DFT results

[DFT (PBEsol)] Al2Cu, thin (010)-oriented layer, ~8 Å thick ({110} of the parent cubic lattice), outermost Cu replaced by Co: calculated electronic band gap = 0.00 eV
[PBEsol+DMFT] Zn2Cr3O8 in C2/m, (100) surface, 9.5 Å film: largest long-lived d-shell local moment in the paramagnetic state = 2.013 μ_B, largest instantaneous d-shell moment m_inst = 2.369 μ_B